orthorhombic Mn3Ga2Al (Cmmm), (100) slab, thickness t = 7.6 Å by PBEsol => electron work function 4.54 eV
TiNb5Mo6 (Immm), (001) surface, 13.5 Å film by HISS => electron work function 4.75 eV
trigonal Mg2Ag3In (P-3m1), (11-20) slab, thickness t = 9.4 Å by LDA => electron work function 4.33 eV
tetragonal ScAg8 (I4/mmm), (100) slab, thickness t = 8.6 Å by optB88-vdW => electron work function 4.60 eV
Ti3AlO (Cmcm), (110) surface, 11.6 Å film by PBEsol => electron work function 3.49 eV
Zr2PtGe, (010) slab, thickness: approx. 8 Å, indexing: ordered cell, substitution: Pd for outermost Pt by r²SCAN => electron work function 3.71 eV
orthorhombic HfMoGe (Pnma), (001) slab, thickness t = 16.5 Å by BEEF-vdW => electron work function 4.48 eV
monoclinic ScPd6Ga2 (C2/m), (110) slab, thickness t = 7.7 Å by r2SCAN+D3(BJ) => electron work function 4.58 eV